Computed values

B3LYP-D3(BJ) energies with OrbMol vibrations in transition-state theory gives BCl2(OMe) at 150 °C a log10 selectivity towards oxide of -6.38. Our DFT code (r2SCAN) predicts that GaAs with 6% AlAs, doped with 10^19 cm⁻³ Zn, grown at 900 °C with anion share 0.66 has a base-10 logarithm of the hole concentration per cm³ of 19.00 and a supersaturation of the dopant of -0.908 eV. r²SCAN predicts that AcCo2Ge2 (I4/mmm) has a largest atomic magnetic moment of 1.16 μB, a net magnetization of 0.00 T, a modulus of the electron spin polarization P(EF) of 0.0 % and a FM stabilisation energy against the most favourable competing order of -16 meV per magnetic atom. band alignment (HSE06, as a correction to r2SCAN+rVV10) gives an ordered ZnPSe0.5S2.5(001) slab (P21/m) (against: water) an energy difference EC − E(H⁺/H₂) at pH 7 (HSE06, vacuum scale) of 0.62 eV, a HSE06 driving force for water oxidation at pH 7 of 1.18 eV and a limiting overpotential available for splitting neutral water on the most stable crystal face at the HSE06 level of 0.62 eV. r²SCAN predicts that Eu2InPd2 (C2/c) has a largest atomic magnetic moment of 6.82 μB, a net magnetization of 1.37 T, a modulus of the electron spin polarization P(EF) of 53 % and a FM stabilisation energy against the most favourable competing order of 9 meV per magnetic atom. HSE (33% exact exchange) defect energies in mass action gives InP doped to 10^15.4 cm⁻³ with magnesium and grown at 600 °C with the anion chemical potential a fraction 0.7 of the way from the anion-poor to the anion-rich limit a base-10 logarithm of the hole concentration per cm³ of 15.40. r2SCAN, against HSE06's band edges predicts that H in an interstitial position in Ge3NaP3 (Pmc21) has a depth of the defect's deepest level from the nearer band edge of 0.49 eV, a donor level of interstitial hydrogen below the conduction-band minimum of 0.49 eV and an acceptor transition level relative to the valence band maximum of 1.32 eV. r²SCAN predicts that a Mg2Pt(101) slab (I4/mcm) has a surface energy per unit area of 1.21 J/m2. HSE06 predicts that F6GeLi2 (P-31m) has a calculated direct band gap of 9.00 eV. PBE predicts that BaN3Th2 (P-3m1) has a volume per atom of 19.2 Å³ per atom. PBEsol predicts that Ti2VB2C2 (R3m) has a heat of formation of -0.87 eV atom⁻¹. r²SCAN predicts that CaZnF4 (I41/a) has a mass per unit volume of 3.97 g cm⁻³, an E_hull (compound itself excluded from the hull) of 13 meV per atom and an atomisation energy per atom of 4.58 eV atom⁻¹. VASP (PBEsol) gives +0.165%-strained Si:B with a doping concentration of 1×10¹⁷ cm⁻³ (remark: the next with an even envelope) a separation from the next energy level of 10.8 meV. optB86b-vdW predicts that AlClO (Pmmn) has a mass per unit volume of 2.90 g cm⁻³ and an E_hull (compound itself excluded from the hull) of 4 meV per atom. In experiments on it, the density is 2.6 g/cm³ (powder, X-ray density, X-ray diffraction). PBE predicts that the (111) surface of YSn2 (Cmcm) has a work function Φ of 3.90 eV. r²SCAN gives ordered K0.875Li0.125ScCl2F2 (Fmm2) (spin-unpolarized) a mass per unit volume of 2.38 g cm⁻³ and an atomisation energy per atom of 4.74 eV atom⁻¹.